Simulation summary

According to RPBE on r2SCAN+rVV10 geometries, a wurtzite AlN (0001) film sandwiched between short-circuited SrO-terminated SrIrO3(001) electrodes (8-cation-layer film, SrIrO3 (cubic perovskite) strained to the film lattice, abrupt monodomain model) (remark: the same calculation in HSE06 missed its lab check; an electrode reconstructed; carriers spilled into the film in r2SCAN+rVV10, so barriers and fields reflect a pinned band edge, not the interface) has an electron injection barrier at the electrode from which the polarization points away of 4.45 eV, an electron barrier height for polarization directed toward the interface of 1.62 eV, a Φp (P pointing away from the interface) of -0.21 eV and a hole Schottky barrier height with polarization pointing toward the interface of 2.62 eV.
According to PBEsol in Quantum ESPRESSO on r2SCAN+rVV10 geometries, a wurtzite ZnO(0001) thin-film capacitor with its top and bottom Au(111) electrodes shorted together (single-domain film of 8 cation layers, abrupt interfaces, fcc-Au coherently strained to the film) (remark: the same calculation in HSE06 missed its lab check; an electrode reconstructed; carriers spilled into the film in r2SCAN+rVV10, so barriers and fields reflect a pinned band edge, not the interface) has an electron injection barrier at the electrode from which the polarization points away of 0.22 eV, an electron barrier height for polarization directed toward the interface of -0.24 eV, a Φp (P pointing away from the interface) of 0.57 eV and a hole Schottky barrier height with polarization pointing toward the interface of 1.03 eV.
According to TASK on r2SCAN+rVV10 geometries, a shorted NbN/Hf0.5Zr0.5O2/NbN ferroelectric capacitor (Pca21 film, all layers (001)-oriented) (abrupt monodomain MFM stack, ordered alloy of 8 cation layers, rs-NbN strained to the ferroelectric's lattice, P with respect to cubic fluorite) (remark: the same calculation in HSE06 missed its lab check; the electrode is strained by up to 6.6%; the film became distorted at an interface) has an electron injection barrier at the electrode from which the polarization points away of 2.51 eV, an electron barrier height for polarization directed toward the interface of 1.62 eV, a Φp (P pointing away from the interface) of 2.83 eV and a hole Schottky barrier height with polarization pointing toward the interface of 3.72 eV.
According to PBEsol with a finer k-mesh on r2SCAN+rVV10 geometries, a shorted capacitor of wurtzite AlN (0001) between Ni-ended NiAl(001) electrodes (8 cation planes thick, CsCl-type NiAl strained to fit the film, abrupt single-domain model) (remark: the same calculation in HSE06 missed its lab check; the electrode is strained by up to 6.0%) has an electron injection barrier at the electrode from which the polarization points away of 2.90 eV, an electron barrier height for polarization directed toward the interface of 2.33 eV, a Φp (P pointing away from the interface) of 1.31 eV and a hole Schottky barrier height with polarization pointing toward the interface of 1.88 eV.
At the TASK on r2SCAN+rVV10 geometries level, a shorted capacitor of wurtzite Al0.67Sc0.33N (0001) between Mo(110) electrodes (8 cation planes thick, ordered alloy with zigzag chains of the rarer cation, bcc Mo strained to fit the film, abrupt single-domain model, with 2/3 N added for each outermost cation at its top interface, polarized toward the top interface) (remark: the same calculation in HSE06 missed its lab check) shows an electron injection barrier at the electrode from which the polarization points away of 1.40 eV, an electron barrier height for polarization directed toward the interface of 2.02 eV, a Φp (P pointing away from the interface) of 2.61 eV and a hole Schottky barrier height with polarization pointing toward the interface of 1.99 eV.
At the RPBE on r2SCAN+rVV10 geometries level, a short-circuited TaC(111)/Hf0.5Zr0.5O2(001)/TaC(111) capacitor with a polar Pca2_1 film and C-terminated electrodes (8 cation planes thick, ordered alloy, rock-salt TaC strained to fit the film, single domain, polarization counted from cubic fluorite) (remark: the same calculation in HSE06 missed its lab check; an electrode reconstructed; an interface reacted) shows an electron injection barrier at the electrode from which the polarization points away of 1.97 eV, an electron barrier height for polarization directed toward the interface of 2.16 eV, a Φp (P pointing away from the interface) of 2.24 eV and a hole Schottky barrier height with polarization pointing toward the interface of 2.05 eV.
At the r2SCAN+rVV10 level, a shorted capacitor of tetragonal (P4mm) BaTiO3 (001) between Co-ended CoAl(001) electrodes (16 cation planes thick, ending in TiO2 below and BaO above, CsCl-type CoAl strained to fit the film, abrupt single-domain model, polarized toward the top interface) (remark: the same calculation in HSE06 missed its lab check; carriers spilled into the film in r2SCAN+rVV10, so barriers and fields reflect a pinned band edge, not the interface) shows an electron injection barrier at the electrode from which the polarization points away of 0.48 eV, an electron barrier height for polarization directed toward the interface of -0.21 eV, a Φp (P pointing away from the interface) of 1.73 eV and a hole Schottky barrier height with polarization pointing toward the interface of 2.42 eV.
At the LDA on r2SCAN+rVV10 geometries level, a wurtzite Al0.67Sc0.33N(0001) thin-film capacitor with its top and bottom V(001) electrodes shorted together (8 cation planes thick, ordered alloy with zigzag chains of the rarer cation, bcc V strained to fit the film, single domain) (remark: the same calculation in HSE06 missed its lab check; the electrode is strained by up to 5.4%; an interface reacted; a band edge is near the Fermi level in r2SCAN+rVV10, so carriers may spill into the film) shows an electron injection barrier at the electrode from which the polarization points away of 0.79 eV, an electron barrier height for polarization directed toward the interface of 0.06 eV, a Φp (P pointing away from the interface) of 1.79 eV and a hole Schottky barrier height with polarization pointing toward the interface of 2.52 eV.
According to RPBE on r2SCAN+rVV10 geometries, a shorted capacitor of tetragonal (P4mm) PbTiO3 (001) between V(001) electrodes (16 cation planes thick, ending in TiO2 below and PbO above, bcc V strained to fit the film, abrupt single-domain model, polarized away from the top interface) (remark: the same calculation in HSE06 missed its lab check; the electrode is strained by up to 7.9%; sensitive to the k-mesh; carriers spilled into the film in r2SCAN+rVV10, so barriers and fields reflect a pinned band edge, not the interface) has an electron injection barrier at the electrode from which the polarization points away of 0.00 eV, an electron barrier height for polarization directed toward the interface of -0.30 eV, a Φp (P pointing away from the interface) of 1.75 eV and a hole Schottky barrier height with polarization pointing toward the interface of 2.05 eV.
According to PBEsol on r2SCAN+rVV10 geometries, FE KNbO3 (tetragonal, P4mm, (001) orientation) between the Rh-terminated faces of two RhAl(001) electrodes shorted together (monodomain ferroelectric of 17 cation planes with KO terminations, CsCl-type RhAl epitaxially strained to it, atomically sharp interfaces) (remark: the same calculation in HSE06 missed its lab check; the electrode is strained by up to 5.6%; carriers spilled into the film in r2SCAN+rVV10, so barriers and fields reflect a pinned band edge, not the interface) has an electron injection barrier at the electrode from which the polarization points away of 0.69 eV, an electron barrier height for polarization directed toward the interface of -0.09 eV, a Φp (P pointing away from the interface) of 0.86 eV and a hole Schottky barrier height with polarization pointing toward the interface of 1.64 eV.
According to PBEsol with a finer k-mesh on r2SCAN+rVV10 geometries, a shorted capacitor of polar (Pca21) Hf0.5Zr0.5O2 (001) between Mo(110) electrodes (8 cation planes thick, ordered alloy, bcc Mo strained to fit the film, abrupt single-domain model, polarization counted from cubic fluorite, with 1/2 O removed for each outermost cation at its top interface, polarized away from the top interface) (remark: the same calculation in HSE06 missed its lab check) has an electron injection barrier at the electrode from which the polarization points away of 1.24 eV, an electron barrier height for polarization directed toward the interface of 1.22 eV, a Φp (P pointing away from the interface) of 2.81 eV and a hole Schottky barrier height with polarization pointing toward the interface of 2.82 eV.
According to PBEsol on r2SCAN+rVV10 geometries, a short-circuited Rh(111)/ZrO2(111)/Rh(111) capacitor with the film in the ferroelectric Pca2_1 phase (single-domain slab with 6 cation planes, fcc rhodium strained to fit it, atomically abrupt interfaces, polarization measured from the cubic fluorite structure) (remark: the same calculation in HSE06 missed its lab check) has an electron injection barrier at the electrode from which the polarization points away of 1.63 eV, an electron barrier height for polarization directed toward the interface of 1.73 eV, a Φp (P pointing away from the interface) of 2.19 eV and a hole Schottky barrier height with polarization pointing toward the interface of 2.08 eV.
According to PBEsol with a finer k-mesh on r2SCAN+rVV10 geometries, a short-circuited TiC(111)/Hf0.5Zr0.5O2(001)/TiC(111) capacitor with a polar Pca2_1 film and Ti-terminated electrodes (abrupt monodomain MFM stack, ordered alloy of 8 cation layers, rs-TiC strained to the ferroelectric's lattice, P with respect to cubic fluorite) (remark: the same calculation in HSE06 missed its lab check; the film became distorted at an interface) has an electron injection barrier at the electrode from which the polarization points away of 0.60 eV, an electron barrier height for polarization directed toward the interface of 0.42 eV, a Φp (P pointing away from the interface) of 3.41 eV and a hole Schottky barrier height with polarization pointing toward the interface of 3.59 eV.
At the spin-polarized r2SCAN+rVV10 on geometries relaxed without spin level, a short-circuited HfN(111)/Hf0.5Zr0.5O2(001)/HfN(111) capacitor with a polar Pca2_1 film and Hf-terminated electrodes (abrupt monodomain MFM stack, ordered alloy of 8 cation layers, rs-HfN strained to the ferroelectric's lattice, P with respect to cubic fluorite) (remark: the same calculation in HSE06 missed its lab check; the electrode is strained by up to 5.3%; the film became distorted at an interface) shows an electron injection barrier at the electrode from which the polarization points away of 0.86 eV, an electron barrier height for polarization directed toward the interface of 0.53 eV, a Φp (P pointing away from the interface) of 3.72 eV and a hole Schottky barrier height with polarization pointing toward the interface of 4.05 eV.
At the PBEsol with a finer k-mesh on r2SCAN+rVV10 geometries level, a wurtzite Al0.67Sc0.33N(0001) thin-film capacitor with its top and bottom Al(001) electrodes shorted together (monodomain ferroelectric 8 cation layers thick, fcc Al strained to be commensurate with it, less abundant cation ordered into zigzag chains, sharp interfaces) (remark: the same calculation in HSE06 missed its lab check; an electrode reconstructed) shows an electron injection barrier at the electrode from which the polarization points away of 0.39 eV, an electron barrier height for polarization directed toward the interface of 0.91 eV, a Φp (P pointing away from the interface) of 2.49 eV and a hole Schottky barrier height with polarization pointing toward the interface of 1.97 eV.
According to PBEsol with a finer k-mesh on r2SCAN+rVV10 geometries, a short-circuited Ir(111)/ZrO2(111)/Ir(111) capacitor with the film in the ferroelectric Pca2_1 phase (single-domain slab with 6 cation planes, fcc iridium strained to fit it, atomically abrupt interfaces, polarization measured from the cubic fluorite structure) (remark: the same calculation in HSE06 missed its lab check) has an electron injection barrier at the electrode from which the polarization points away of 1.60 eV, an electron barrier height for polarization directed toward the interface of 1.78 eV, a Φp (P pointing away from the interface) of 2.21 eV and a hole Schottky barrier height with polarization pointing toward the interface of 2.03 eV.